First-principles data

AsH3 on Ru(0001) with one hcp-hollow O per four surface Ru atoms in a (2×2) arrangement, molecularly adsorbed at 0.99 per nm² | RPBE (remark: at best metastable, as a reacted form is lower in r2SCAN+rVV10) | shortest interfacial As-Ru bond, adsorbate As to substrate Ru 2.50 Å